| compound | system | functional | result |
|---|---|---|---|
| an intermediate of the gas-phase ligand exchange Hf(N(CH3)2)4 + AlI3 → Hf(N(CH3)2)3I + Al(N(CH3)2)I2 | singlet, with both the old and the new bonds, off the path | ωB97X-D3(BJ) | Al–N distance (bond formed in the reaction) 1.90 Å; bond order (Mayer) of the Al–N bond formed on going from reactants to products 0.73 |
| second transition state for Al–N bond cleavage in Al(OH)2(H2O)-NH2 (AlN cluster model) by HF in aqueous solution | 3 further explicit waters, etchant at 1 mol/L, a path on which the metal first binds the new group; at this point: Al-N breaks | B3LYP-D4/C-PCM | distance between the central Al and the leaving N 3.075 Å; modulus of the imaginary frequency ωi 146 cm⁻¹ |
| protolysis reaction Al(CH3)2Cl(g) + (CH3)3CNH2(g) → Al((CH3)3CNH)(CH3)2(g) + HCl(g) | - | ωB97X-D3(BJ) | length of the new aluminum–nitrogen bond in the first reaction product 1.78 Å; Al-N Mayer BO (bond formed, product 1) 1.21; Hirshfeld stockholder charge on the first product's aluminum atom 0.56 e; length of the new hydrogen–chlorine bond in the second reaction product 1.28 Å; H–Cl Mayer bond order in the second product (new bond) 0.99 |
| protolysis reaction AlH(CH3)2(g) + (CH3)2NNH2(g) → Al(CH3N(CH3)NH)(CH3)2(g) + H2(g) | - | ωB97X-D3(BJ) | length of the new aluminum–nitrogen bond in the first reaction product 1.84 Å; Al-N Mayer BO (bond formed, product 1) 1.35; Hirshfeld stockholder charge on the first product's aluminum atom 0.50 e; second-product H–H separation for the newly formed bond 0.76 Å; MBO(H–H) for the new bond in product 2 1.00 |
| intermediate of the AlCl2(H2O)-NHAl(OH)2(H2O) + HF reaction (AlN cluster model, Al–N cleavage, in water) | 3 further explicit waters, etchant at 1 mol/L, a path on which the metal first binds the new group; at this point: with the bond whole and a new group other than water on the metal | B3LYP-D4/C-PCM | distance between the central Al and the leaving N 1.978 Å; Al–F bond distance (new bond) 1.778 Å; angle subtended at the central atom by the added group and the leaving group 93 degrees |